Computed values

r²SCAN+rVV10 run on monoclinic K2GeOS2 in C2/m finished: O 2p electron count per atom (filled states) = 5.0, occupied O 2p band center relative to the valence band maximum = -3.03 eV, S 3p electron count per atom (filled states) = 4.9, occupied S 3p band center relative to the valence band maximum = -0.99 eV
r²SCAN+rVV10 run on C4H8AgFN8 in P-1 finished: Ag 4d electron count per atom (filled states) = 9.8, occupied Ag 4d band center relative to the valence band maximum = -1.94 eV, C 2p electron count per atom (filled states) = 2.0, occupied C 2p band center relative to the valence band maximum = -5.96 eV, N 2p electron count per atom (filled states) = 4.0, occupied N 2p band center relative to the valence band maximum = -4.85 eV
DFT-r2SCAN run on monoclinic HfZrIr2Sb2 in Pm finished: Sb 5s electron count per atom (filled states) = 1.5, occupied Sb 5s band center relative to the valence band maximum = -10.14 eV, Sb 5p electron count per atom (filled states) = 3.5, occupied Sb 5p band center relative to the valence band maximum = -3.64 eV
DFT-r2SCAN run on orthorhombic Mg5Zn3 in Cmmm finished: Zn 3d electron count per atom (filled states) = 10, Zn 3d-band center vs. E_F (occupied states) = -7.59 eV
DFT-r2SCAN run on tetragonal Y5MgAl4 in P4/mmm finished: Y 4d electron count per atom (filled states) = 2.3, Y 4d-band center vs. E_F (occupied states) = -1.86 eV, Al 3p electron count per atom (filled states) = 2.2, Al 3p-band center vs. E_F (occupied states) = -2.16 eV
r²SCAN+rVV10 run on orthorhombic CsPd2Bi in Pmmn finished: Cs 5p electron count per atom (filled states) = 6.0, Cs 5p-band center vs. E_F (occupied states) = -9.58 eV, Pd 4d electron count per atom (filled states) = 9.5, Pd 4d-band center vs. E_F (occupied states) = -2.57 eV, Bi 6s electron count per atom (filled states) = 1.7, Bi 6s-band center vs. E_F (occupied states) = -11.37 eV
r²SCAN+rVV10 run on tetragonal K2TeAt4 in I4/mmm finished: At 6p electron count per atom (filled states) = 5.4, occupied At 6p band center relative to the valence band maximum = -1.76 eV
DFT-r2SCAN run on orthorhombic MgVB4 in Immm finished: V 3d electron count per atom (filled states) = 3.8, V 3d-band center vs. E_F (occupied states) = -2.37 eV, B 2p electron count per atom (filled states) = 2.8, B 2p-band center vs. E_F (occupied states) = -4.59 eV
DFT-r2SCAN run on monoclinic Y(HF)(BF4)2F in P2_1/m finished: F 2p electron count per atom (filled states) = 5.5, occupied F 2p band center relative to the valence band maximum = -2.14 eV
DFT-r2SCAN run on hexagonal Sc2BiAs in P6_3/mmc finished: As 4s electron count per atom (filled states) = 1.6, As 4s-band center vs. E_F (occupied states) = -11.09 eV, As 4p electron count per atom (filled states) = 4.1, As 4p-band center vs. E_F (occupied states) = -3.05 eV
DFT-r2SCAN run on orthorhombic La3Zn4Ge4 in Immm finished: Ge 4s electron count per atom (filled states) = 1.4, Ge 4s-band center vs. E_F (occupied states) = -9.06 eV, Ge 4p electron count per atom (filled states) = 3.4, Ge 4p-band center vs. E_F (occupied states) = -2.97 eV
DFT-r2SCAN run on orthorhombic Mg14HfZn in Amm2 finished: Hf 5d electron count per atom (filled states) = 4.1, Hf 5d-band center vs. E_F (occupied states) = -1.26 eV, Zn 3d electron count per atom (filled states) = 10, Zn 3d-band center vs. E_F (occupied states) = -7.21 eV
r²SCAN+U run on orthorhombic ErCrO3 in Pnma finished: Er 5d electron count per atom (filled states) = 1.2, occupied Er 5d band center relative to the valence band maximum = -3.87 eV, Cr 3d electron count per atom (filled states) = 4.1, occupied Cr 3d band center relative to the valence band maximum = -2.29 eV, O 2p electron count per atom (filled states) = 5.0, occupied O 2p band center relative to the valence band maximum = -3.32 eV
DFT-r2SCAN run on cubic MgCoRuGe in F-43m finished: Ge 4p electron count per atom (filled states) = 3.1, Ge 4p-band center vs. E_F (occupied states) = -4.29 eV
r²SCAN+rVV10 run on monoclinic AcSbS3 in P2_1/m finished: Ac 6d electron count per atom (filled states) = 1.7, Ac 5f electron count per atom (filled states) = 0.5, occupied Ac 5f band center relative to the valence band maximum = -2.78 eV, Sb 5s electron count per atom (filled states) = 1.6, occupied Sb 5s band center relative to the valence band maximum = -8.52 eV, Sb 5p electron count per atom (filled states) = 2.5
r²SCAN+rVV10 run on orthorhombic RaLaAgTe3 in Cmcm finished: Ag 4d electron count per atom (filled states) = 9.9, occupied Ag 4d band center relative to the valence band maximum = -3.98 eV, La 5d electron count per atom (filled states) = 1.9, La 4f electron count per atom (filled states) = 0.2, occupied La 4f band center relative to the valence band maximum = -1.02 eV, Te 5s electron count per atom (filled states) = 1.8
DFT-r2SCAN run on tetragonal MoPd6Au in P4/mmm finished: Mo 4d electron count per atom (filled states) = 4.9, Mo 4d-band center vs. E_F (occupied states) = -3.21 eV, Pd 4d electron count per atom (filled states) = 9.3, Pd 4d-band center vs. E_F (occupied states) = -2.93 eV, Au 5d electron count per atom (filled states) = 9.7, Au 5d-band center vs. E_F (occupied states) = -4.03 eV
DFT-r2SCAN run on tetragonal Cs2K2TeO5 in P4_2/mnm finished: Cs 5p electron count per atom (filled states) = 5.9, occupied Cs 5p band center relative to the valence band maximum = -7.59 eV, K 3p electron count per atom (filled states) = 6.0, occupied K 3p band center relative to the valence band maximum = -12.41 eV, Te 5s electron count per atom (filled states) = 0.7, occupied Te 5s band center relative to the valence band maximum = -8.65 eV
DFT-r2SCAN run on orthorhombic CsPO3 in Pnma finished: Cs 5p electron count per atom (filled states) = 6.0, occupied Cs 5p band center relative to the valence band maximum = -5.79 eV, P 3p electron count per atom (filled states) = 1.2, occupied P 3p band center relative to the valence band maximum = -5.33 eV, O 2p electron count per atom (filled states) = 5.1, occupied O 2p band center relative to the valence band maximum = -2.58 eV
r²SCAN+rVV10 run on Cs3PaCl7 in Cm finished: Cs 5p electron count per atom (filled states) = 6.0, occupied Cs 5p band center relative to the valence band maximum = -8.68 eV, Pa 6d electron count per atom (filled states) = 2.1, Pa 5f electron count per atom (filled states) = 1.8, occupied Pa 5f band center relative to the valence band maximum = -1.55 eV, Cl 3p electron count per atom (filled states) = 5.5
r²SCAN+U run on Pu(OH)2Cl in P21/m finished: Pu 6d electron count per atom (filled states) = 1.2, occupied Pu 6d band center relative to the valence band maximum = -4.81 eV, Pu 5f electron count per atom (filled states) = 5.2, occupied Pu 5f band center relative to the valence band maximum = -0.68 eV, O 2p electron count per atom (filled states) = 4.9, occupied O 2p band center relative to the valence band maximum = -4.76 eV
DFT-r2SCAN run on orthorhombic NH4RbSO4 in Pnma finished: Rb 4p electron count per atom (filled states) = 6.0, occupied Rb 4p band center relative to the valence band maximum = -8.50 eV, N 2p electron count per atom (filled states) = 4.2, occupied N 2p band center relative to the valence band maximum = -7.03 eV, H 1s electron count per atom (filled states) = 0.5, occupied H 1s band center relative to the valence band maximum = -7.17 eV
r²SCAN+rVV10 run on Rb2Hg2PdBr2Cl6 in C2/m finished: Br 4p electron count per atom (filled states) = 5.5, occupied Br 4p band center relative to the valence band maximum = -2.11 eV, Cl 3p electron count per atom (filled states) = 5.5, occupied Cl 3p band center relative to the valence band maximum = -2.36 eV
r²SCAN+U run on triclinic Lu2V2O7 in P1 finished: Lu 5d electron count per atom (filled states) = 1.2, occupied Lu 5d band center relative to the valence band maximum = -5.14 eV, Lu 4f electron count per atom (filled states) = 14, occupied Lu 4f band center relative to the valence band maximum = -3.97 eV, V 3d electron count per atom (filled states) = 3.0, occupied V 3d band center relative to the valence band maximum = -4.30 eV